Computed values

DFT-PBEsol run on Ca4Zr3O10 (I4/mmm) finished: formation energy per atom = -3.19 eV per atom
DFT-PBEsol run on Ca3Cu3Ga6Sn2Si (C2), at 9 GPa finished: V/N = 17.3 Å³ per atom
hybrid DFT (HSE06) run on In2Ag3 (P-3m1) (remark: doubtful: it includes the strain energy of another functional's geometry) finished: formation energy per atom = -0.03 eV per atom
SCAN run on In2Ge (Fm-3m) finished: avg. Fermi velocity v_F = 8.883 10⁵ m/s
DFT (r2SCAN) run on orthorhombic perovskite strontium molybdate(IV) (Imma), -1.6% (001) biaxial strain finished: longest Sr bond length in the first coordination shell = 3.028 Å, out-of-plane strain ε_⊥ for the (001) orientation = 1.518 %
DFT-PBEsol run on KAgHgS2 (C2/m), -3% biaxial strain in the (010) plane finished: energy relative to the unstrained structure = 6.051 meV/atom, mean in-plane stress (negative in compression) = -1.264 GPa
HSE06+D3 run on SnZrTe4 (Cmc2_1), +0.75% [010] uniaxial strain finished: lattice constant a = 4.054 Å, b-axis lattice constant = 16.75 Å, unit-cell parameter c = 11.35 Å, crystal density = 6.210 g cm⁻³, mean distance to the closest neighbouring atom = 2.815 Å, d_min(Te–first shell) = 2.715 Å
mBJ run on IrCo3Ti4P4 (P-43m) finished: calculated smallest valence-to-conduction band gap at the same k-point = 1.095 eV
DFT (r2SCAN) run on ThCuPO (P4/nmm), -2% biaxial strain in the (110) plane finished: reflectance at 589 nm = 41.36 %, n(589 nm) = 4.300, extinction coefficient at 589 nm = 1.115, n(193 nm) = 2.506, extinction coefficient at 193 nm = 1.691
DFT-PBEsol run on ordered Zr0.75Ti0.25Sb (P-6m2), P-6m2 site ordering, fraction of unlike pairs = 0% finished: formation energy per atom = -0.65 eV per atom
MACE-MPA-0 (machine-learned potential) run on Cd3GeO (Pm-3m) (remark: without LO-TO splitting) finished: maximum zone-center phonon frequency (no LO-TO splitting) = 301 cm^-1
DFT-PBEsol run on MoAg2MgSe4 (I-4) (remark: not the ground state) finished: V/N = 25.4 Å³ per atom